Simulation summary

Q: What does r²SCAN give for the molybdenum cobalt boride Mo2CoB2 (space group Immm)?
A: The bulk modulus is 327 GPa.

Q: What does r2SCAN+rVV10 give for alpha-Bi2O2(SeO3) (space group Aem2)?
A: The bulk modulus is 51 GPa.